## MgTe [R-3m], sheet, 3 layers
rVV10 results
electron affinity (EA): 3.48 eV

## tetragonal Li2TlAsS4 [I-42m], (100) surface plane, 6.6 Å film
rev-vdW-DF2 results
electron affinity (EA): 4.14 eV

## tetragonal Mg2ZnN2 [I4/mmm], (110) surface plane, 11.1 Å film
HSE03 results
electron affinity (EA): 3.13 eV

## SnPt2Se6 [P-31m], sheet, 2 layers
HSE06+D3 results
electron affinity (EA): 4.24 eV

## monoclinic Co2Ge3O8 [C2/m], (100) surface plane, 14.3 Å film
HSE06 results
electron affinity (EA): 2.25 eV

## orthorhombic ordered Mg0.2Hg0.8S0.2Te0.8 [Imm2], (010) surface plane, 9.1 Å film
r²SCAN results
electron affinity (EA): 4.07 eV

## monoclinic SrTcO3 [C2/m], (110) surface plane, 10.4 Å film
MGGAC results
electron affinity (EA): 3.08 eV

## monoclinic CoAsO4 [C2/m], nanosheet, 2 layers
TASK results
electron affinity (EA): 5.67 eV

## cubic Fr2KYBr6 [Fm-3m], (110) surface plane, 16.5 Å film
HSE06 results
electron affinity (EA): 1.97 eV

## orthorhombic Sn2ZnO3 [Pmn2_1], nanosheet, 2 layers
r2SCAN+D3(BJ) results
electron affinity (EA): 3.15 eV

## InAlSe2 [P-1], (100) surface, 4.9 Å film
HSE06 results
electron affinity (EA): 3.44 eV

## monoclinic Ga2Ti2O7 [P2_1/c], (010) surface plane, 9.8 Å film
r²SCAN results
electron affinity (EA): 4.52 eV

## InAsF6 [R-3], (11-20) surface, 3.8 Å film
HSE06 results
electron affinity (EA): 3.08 eV

## monoclinic ordered CdS0.4Se0.6 [C2], (100) surface plane, 9.5 Å film
r2SCAN+rVV10 results
electron affinity (EA): 4.66 eV

## tetragonal Cs3Ag2Cl3Br2 [I4/mmm], (100) surface plane, 10.2 Å film
HISS results
electron affinity (EA): 2.18 eV

## tetragonal AcZnAsO [P4/nmm], (101) surface plane, 7.6 Å film
TASK results
electron affinity (EA): 2.10 eV

## CdVO3 [Pnma], (100) surface, 7.1 Å film
r²SCAN results
electron affinity (EA): 3.50 eV

## monoclinic Ba2RuO2Se2 [C2/m], (010) surface plane, 8.0 Å film
r²SCAN results
electron affinity (EA): 3.03 eV

## rhombohedral Rb2CdSnCl6 [R-3], (10-10) surface plane, 6.6 Å film
PBEsol results
electron affinity (EA): 3.10 eV

## ordered PtS1.5Se0.5, neutral sulfur antisite on the selenium site in a sheet, 36-atom cell
WC results
remark: doubtful
electron affinity (EA): 4.46 eV

## orthorhombic InCu3O2 [Cmce], (110) surface plane, 4.6 Å film
N12 results
electron affinity (EA): 3.19 eV

## Hf2PtSe4Te2, neutral platinum antisite on the selenium site (site 3 of 4) in a sheet, 27-atom cell
LDA results
electron affinity (EA): 5.05 eV

## SrZnAsF, (100) slab, about 8 Å thick, with Sb for the outermost As
r²SCAN results
electron affinity (EA): 2.61 eV

## hexagonal LaBr3 [P63/m], (0001) surface, 20.0 Å film
HSE06 results
electron affinity (EA): 2.64 eV